DFT results

| Formula | Case | Theory | Remark | E_seg (vs. film center, negative = favorable) [eV per Y] |
|---|---|---|---|---|
| unsupported 6-cation-layer HfO2 (001) slab cleaved from the monoclinic P21/c phase | 2×1 cell, bare, 1 Y_Hf + 1 H_i per 53 Å² cell, dopants in the second cation layer | PBEsol on r2SCAN+rVV10 geometries | the same calculation in r2SCAN+rVV10 missed its lab check; includes a move of the H to the surface | -1.012 |